First-principles data

compound  symmetry  system  functional  remark  result
tetragonal La₂Pt₃AuZn₄  No. 115  -  r2SCAN meta-GGA  -  Au quadrupolar coupling constant C_Q (absolute value) 162 MHz; highest-frequency Au NQR line 80.9 MHz
Zr3VPd12  P4/mmm  -  r2SCAN with spin–orbit coupling  -  anisotropy constant K 0.053 MJ/m³; MAE 0.083 meV per magnetic atom
beta-InSe  -  positive charge carriers (holes)  r2SCAN with spin–orbit coupling  The undoped crystal's own electrons and holes change the coefficient by 10 μV/K or more up to 10¹⁸ per cm³ at 900 K, and the second set's often at heavier doping and lower temperature too. Those values hang on the gap, and on giving electrons and holes the same relaxation time. r2SCAN usually makes a gap too narrow. HSE06 gives these bands a gap of 1.18 eV  thermopower at 900 K for a doping level of 1e+21 cm⁻³ 59 μV/K
Sc2TiZn  P4/mmm  -  r2SCAN with spin–orbit coupling  -  anisotropy constant K 0.017 MJ/m³; MAE 0.0082 meV per magnetic atom
hexagonal CaNb₄O₁₁  No. 182  -  r2SCAN meta-GGA  -  α_h 3.66; polaronic binding energy of a hole 313 meV; polaronic hole mass 9.2 m_0
orthorhombic BaRuOF₄  No. 57  -  r2SCAN meta-GGA  -  rms displacement of Ba along the a axis at 298 K 0.105 Å; rms displacement of Ba along the b axis at 298 K 0.094 Å; r.m.s. amplitude of thermal vibration of Ba along the c-axis at T = 298 K 0.098 Å; rms displacement of Ru along the a axis at 298 K 0.088 Å; rms displacement of Ru along the b axis at 298 K 0.072 Å; r.m.s. amplitude of thermal vibration of Ru along the c-axis at T = 298 K 0.069 Å
Pd3Cu3Au2  Pmmm  -  r2SCAN meta-GGA  -  EFG V_zz (Au) 7.28 ×10²¹ V/m²; asymmetry parameter of the electric field gradient at Au 0.81; Au quadrupolar coupling constant C_Q (absolute value) 96.3 MHz; highest-frequency Au NQR line 53.2 MHz
SrAuGa  P-6m2  197Au Mössbauer spectrum  r2SCAN meta-GGA  -  Au quadrupole splitting 4.02 mm/s; EFG V_zz (Au) 37.9 ×10²¹ V/m²; asymmetry parameter of the electric field gradient at Au 0.00
monoclinic Sr₂Co₂Ge₂N  No. 12  -  r2SCAN meta-GGA  The state that began with all its spins parallel has moments of quite other sizes, and lies 11 meV per spin above this order in r2SCAN, which is far less than in the model. So its spins don't follow the model, and none of these values can be relied on  Curie–Weiss temperature 53 K
alpha-quartz GeO₂  No. 152  Y_Ge-Y_Ge pair  HSE06 hybrid DFT  shallow levels aren't counted  highest stable charge state q_max 0 e
hexagonal Mg₂CoGa₃  No. 194  -  r2SCAN with spin–orbit coupling  -  m_L(Co) with spins along the a direction 0.027 μB
orthorhombic Ba₂YInSe₅  No. 36  -  r2SCAN with spin–orbit coupling  -  S_b (undoped, 900 K) -19 μV/K
tetragonal NiRh₄CuGa₂  No. 123  -  r2SCAN with spin–orbit coupling  -  anisotropy constant K -0.28 MJ/m³; MAE -0.18 meV per magnetic atom
Tl2AuSbBr6  P1  197Au Mössbauer spectrum  r2SCAN+rVV10  -  Au quadrupole splitting -3.64 mm/s; EFG V_zz (Au) -34.1 ×10²¹ V/m²; asymmetry parameter of the electric field gradient at Au 0.21
orthorhombic Fe₆BC  No. 26  -  r2SCAN with spin–orbit coupling  -  anisotropy constant K 0.36 MJ/m³; MAE 0.029 meV per magnetic atom; μ₀H_a 0.43 T; dimensionless magnetic hardness (κ) 0.32; theoretical maximum energy product 578 kJ/m³
tetragonal ZrSiO₄  No. 141  F_O-F_O pair  r2SCAN meta-GGA  -  binding energy E_b for F_O[+] + F_O[+] -> (F_O–F_O)[2+] (energy cost of separating the pair) -0.25 eV
La3Au4Si4  Immm  197Au Mössbauer spectrum  r2SCAN meta-GGA  -  Au quadrupole splitting -1.44 mm/s; EFG V_zz (Au) -12.6 ×10²¹ V/m²; asymmetry parameter of the electric field gradient at Au 0.71
monoclinic Tb₂Cu(SO₄)₂(OH)₄  No. 14  temperature: 300 K  r2SCAN meta-GGA  -  frequency ω at which the normalized cumulative κ_L reaches 50% 53 cm-1
orthorhombic CoRh₂Ir₂  No. 71  -  r2SCAN meta-GGA  -  EFG V_zz (Ir) -6.17 ×10²¹ V/m²; asymmetry parameter of the electric field gradient at Ir 0.48; Ir quadrupolar coupling constant C_Q (absolute value) 122 MHz; highest-frequency Ir NQR line 63.1 MHz
monoclinic K₂HgZn₂Se₄  No. 12  -  r2SCAN+rVV10  -  EFG V_zz (Hg) 43.8 ×10²¹ V/m²; asymmetry parameter of the electric field gradient at Hg 0.05
tetragonal Ca₂Pd₅Au₂In  No. 127  -  r2SCAN meta-GGA  -  Au quadrupolar coupling constant C_Q (absolute value) 408 MHz; highest-frequency Au NQR line 211 MHz
Pd₃S (110) grown on Ba₃P₄ (100)  -  -  r2SCAN+rVV10  this method failed a lab check: work of separation  ideal work of separation 2.03 J m-2
hexagonal La(CO₃)F  No. 189  Ca_La defect, in the growth environment that most promotes this defect  r2SCAN with HSE06 band edges  further charges may be stable; The perfect crystal gains by a distortion that a defect or a carrier set off in another calculation, so it is probably unstable at 0 K, and these numbers are for the undistorted form  formation energy at the VBM for charge state 0 1.06 eV
orthorhombic ordered Sn₀.₅Ge₀.₅S  No. 26  -  HSE06 with spin–orbit coupling  -  undoped Seebeck coefficient α at 900 K (scattering rate ∝ DOS) 4 μV/K
CsVO3  Pbcm  at 300 K  r2SCAN meta-GGA  -  median phonon lifetime (heat-carrying modes, κ_max direction) 0.89 ps
rhombohedral Y₃ZrO₆  No. 148  -  r2SCAN shifted to the HSE06 gap  -  absorption coefficient at 589 nm from direct transitions 3.6 per μm
rhombohedral BaGeF₆  No. 166  Al_Ge defect, in the growth environment that most promotes this defect  r2SCAN with HSE06 band edges  further charges may be stable  formation energy at the VBM for charge state 0 0.60 eV
monoclinic AgMoO₂(PO₄)  No. 14  Nb_Mo defect, 4e position (0.38, 0.6, 0.13), grown under conditions most conducive to this defect  r2SCAN with HSE06 band edges  -  E_form (E_F at midgap) 1.25 eV
orthorhombic VPdSi  No. 62  -  r2SCAN meta-GGA  -  critical temperature for antiferromagnetic order 534 K
chalcopyrite AgAlSe2  I-42d  Mn on Al's site, in the growth that favours it most  r2SCAN with HSE06 band edges  further charges may be stable  formation energy at the VBM for charge state 0 0.52 eV; formation energy at the VBM for charge state -1 1.35 eV
tetragonal ZnTa₂O₆  No. 136  W_Ta defect, in the growth environment that most promotes this defect  r2SCAN with HSE06 band edges  -  E_form (E_F at midgap) -0.52 eV
SnS (100) on CuNbO₃ (021)  -  -  r2SCAN+rVV10 with HSE06 band edges  this method missed its lab check  conduction band offset E_c(SnS) − E_c(CuNbO₃) -0.04 eV